First-principles data

MnCo₅ (P6̄2m) was studied in GGA-PBEsol (remark: doubtful), where its bulk elastic modulus equals 219 GPa.